Calculated properties

Calculations on the reaction CH3CH(CH3)OH* → CH3C(CH3)OH* + H* on Ru(0001) precovered with 0.6 cymene per nm² (1.59 nm² cell, cymene: p-cymene) with harmonic transition-state theory on r2SCAN+rVV10//rev-vdW-DF2 (remark: the same calculation in rev-vdW-DF2 missed its lab check on clean surfaces' barriers; may be too fast, as any rise to the separated fragments isn't counted) yield a log10 of the forward rate constant in s⁻¹ (200 °C) of 4.9, a log10 of the forward rate constant in s⁻¹ (300 °C) of 6.2 and a log10 of the forward rate constant in s⁻¹ (400 °C) of 7.1. Calculations on the decomposition of surface-bound H2 to 2 surface-bound hydrogen atoms on Rh(211) already carrying 7.5 O per nm² (surface cell area 1.07 nm²) with harmonic transition-state theory on optB88-vdW//rev-vdW-DF2 (remark: the same calculation in rev-vdW-DF2 missed its lab check on clean surfaces' barriers) yield a log10 of the forward rate constant in s⁻¹ (200 °C) of 12.8, a log10 of the forward rate constant in s⁻¹ (300 °C) of 12.9, a log10 of the forward rate constant in s⁻¹ (400 °C) of 12.9 and a log10 of the backward rate constant in s⁻¹ (300 °C, per site at unit coverages) of 10.7. With harmonic transition-state theory on RPBE//rev-vdW-DF2, we obtain for the elementary step AlHF* + * → AlF* + H* on NiAl(100) with Al termination a log10 of the forward rate constant in s⁻¹ (200 °C) of 9.8, a log10 of the forward rate constant in s⁻¹ (300 °C) of 10.4, a log10 of the forward rate constant in s⁻¹ (400 °C) of 10.8 and a log10 of the backward rate constant in s⁻¹ (300 °C, per site at unit coverages) of 7.2. Calculations on the reaction Al(CH3O)Cl* → Al(CH3O)* + Cl* on Al-terminated D023-ZrAl3(110) with harmonic transition-state theory on RPBE//rev-vdW-DF2 yield a log10 of the forward rate constant in s⁻¹ (200 °C) of 4.8, a log10 of the forward rate constant in s⁻¹ (300 °C) of 6.2, a log10 of the forward rate constant in s⁻¹ (400 °C) of 7.1 and a log10 of the backward rate constant in s⁻¹ (300 °C, per site at unit coverages) of 11.3. With harmonic transition-state theory on r2SCAN+rVV10//rev-vdW-DF2, we obtain for the reaction CH2C* → CHC* + H* on Ir(100) (remark: the same calculation in rev-vdW-DF2 missed its lab check on barriers) a log10 of the forward rate constant in s⁻¹ (200 °C) of 10.1, a log10 of the forward rate constant in s⁻¹ (300 °C) of 10.6, a log10 of the forward rate constant in s⁻¹ (400 °C) of 10.9 and a log10 of the backward rate constant in s⁻¹ (300 °C, per site at unit coverages) of 5.6. Calculations on the reaction Sc(N(CH3)2)3* + H* → Sc(N(CH3)2)2* + HN(CH3)2* on Al/Sc-terminated Al3Sc(111) precovered with 10.3 H per nm² (surface cell area 2.03 nm²) with harmonic transition-state theory on r2SCAN+rVV10//rev-vdW-DF2 (remark: the same calculation in rev-vdW-DF2 missed its lab check on clean surfaces' barriers; the surface itself rearranges; the barrier may be too low, as DFT didn't follow the whole path; DFT didn't follow the whole path; may be too fast, as any rise to the separated fragments isn't counted) yield a log10 of the forward rate constant in s⁻¹ (200 °C, per site at unit coverages) of 3.4, a log10 of the forward rate constant in s⁻¹ (300 °C, per site at unit coverages) of 5.1 and a log10 of the forward rate constant in s⁻¹ (400 °C, per site at unit coverages) of 6.3. With harmonic transition-state theory on RPBE//rev-vdW-DF2, we obtain for the cleavage of CHCCHC* into CCHCC* and H* on the Al/Cu-terminated (101) surface of θ-phase CuAl2 a log10 of the forward rate constant in s⁻¹ (200 °C) of -2.6, a log10 of the forward rate constant in s⁻¹ (300 °C) of 0.2, a log10 of the forward rate constant in s⁻¹ (400 °C) of 2.2 and a log10 of the backward rate constant in s⁻¹ (300 °C, per site at unit coverages) of 3.7. Calculations on the reaction SiC(CH3)(NCH3)2* → Me-amd* + Si* on Ni/Si-terminated NiSi(010) (axes b < a < c) (Me-amd: N,N'-dimethylacetamidinate) with harmonic transition-state theory on RPBE//rev-vdW-DF2 (remark: the surface itself rearranges; a pose that displaces a surface atom is lower) yield a log10 of the forward rate constant in s⁻¹ (200 °C) of 11.0, a log10 of the forward rate constant in s⁻¹ (300 °C) of 11.4 and a log10 of the forward rate constant in s⁻¹ (400 °C) of 11.7. Calculations on transfer of a N(CH3)2 ligand from adsorbed Mo((CH3)3CN)2(N(CH3)2)2 to the Mo(321) surface, giving Mo((CH3)3CN)2(N(CH3)2)* + N(CH3)2*, with 16.2 B atoms per nm² already adsorbed (surface cell area 1.67 nm²) with harmonic transition-state theory on r2SCAN+rVV10//rev-vdW-DF2 (remark: the same calculation in rev-vdW-DF2 missed its lab check on clean surfaces' barriers; an adsorbed state may be short-lived; may be too fast, as any rise to the separated fragments isn't counted) yield a log10 of the forward rate constant in s⁻¹ (200 °C) of 11.0, a log10 of the forward rate constant in s⁻¹ (300 °C) of 11.4 and a log10 of the forward rate constant in s⁻¹ (400 °C) of 11.7. With harmonic transition-state theory on rev-vdW-DF2, we obtain for bond cleavage in adsorbed SiH3N(C(CH3)(NCH(CH3)2))(CH(CH3)2) yielding the adsorbates iPr-amd and SiH3 on silicon-terminated CoSi2(111) (iPr-amd: N,N'-diisopropylacetamidinate) (remark: this method missed its lab check on barriers; a lower, chelated state may have been missed) a log10 of the forward rate constant in s⁻¹ (200 °C) of 4.7, a log10 of the forward rate constant in s⁻¹ (300 °C) of 6.1 and a log10 of the forward rate constant in s⁻¹ (400 °C) of 7.1. With harmonic transition-state theory on optB88-vdW//rev-vdW-DF2, we obtain for the reaction of adsorbed MoBr4 with adsorbed SiH3 to adsorbed MoBr3 and adsorbed SiH3Br on Mo/Si-terminated tetragonal MoSi2(110) (remark: the same calculation in rev-vdW-DF2 missed its lab check on barriers) a log10 of the forward rate constant in s⁻¹ (200 °C, per site at unit coverages) of 6.0, a log10 of the forward rate constant in s⁻¹ (300 °C, per site at unit coverages) of 7.3, a log10 of the forward rate constant in s⁻¹ (400 °C, per site at unit coverages) of 8.2 and a log10 of the backward rate constant in s⁻¹ (300 °C, per site at unit coverages) of 11.0. With harmonic transition-state theory on optB88-vdW//rev-vdW-DF2, we obtain for CH4(ads) → CH3(ads) + H(ads) on Al/Cu-terminated η2-CuAl(001) in the b < c < a axis setting (remark: the same calculation in rev-vdW-DF2 missed its lab check on barriers) a log10 of the forward rate constant in s⁻¹ (200 °C) of -3.8, a log10 of the forward rate constant in s⁻¹ (300 °C) of -1.3, a log10 of the forward rate constant in s⁻¹ (400 °C) of 0.4, a log10 of the backward rate constant in s⁻¹ (300 °C, per site at unit coverages) of -1.4 and a log10 of the reaction probability per collision from the gas (300 °C) of -12.2. Calculations on the reaction AlCpI* → Al(Cp)* + I* on Al/Rh-terminated RhAl(110) with harmonic transition-state theory on rev-vdW-DF2 (remark: this method missed its lab check on barriers; an adsorbate's ring lies on the surface, and has nearly left its metal; the barrier may be far too high, as the path may not begin at the reactant's lowest pose) yield a log10 of the forward rate constant in s⁻¹ (200 °C) of 8.6, a log10 of the forward rate constant in s⁻¹ (300 °C) of 9.5 and a log10 of the forward rate constant in s⁻¹ (400 °C) of 10.2. With harmonic transition-state theory on rev-vdW-DF2, we obtain for the dissociation step *Hf(NH2)I3 → *HfI3 + *NH2 on the (100) facet of HfN terminated by both Hf and N (remark: this method missed its lab check on barriers) a log10 of the forward rate constant in s⁻¹ (200 °C) of -2.1, a log10 of the forward rate constant in s⁻¹ (300 °C) of 0.5, a log10 of the forward rate constant in s⁻¹ (400 °C) of 2.4 and a log10 of the backward rate constant in s⁻¹ (300 °C, per site at unit coverages) of 11.8. With harmonic transition-state theory on optB88-vdW//rev-vdW-DF2, we obtain for CH3(a) → CH2(a) + H(a) on RuAl(110)-Al/Ru (remark: the same calculation in rev-vdW-DF2 missed its lab check on barriers) a log10 of the forward rate constant in s⁻¹ (200 °C) of 10.4, a log10 of the forward rate constant in s⁻¹ (300 °C) of 10.9, a log10 of the forward rate constant in s⁻¹ (400 °C) of 11.2 and a log10 of the backward rate constant in s⁻¹ (300 °C, per site at unit coverages) of 8.0.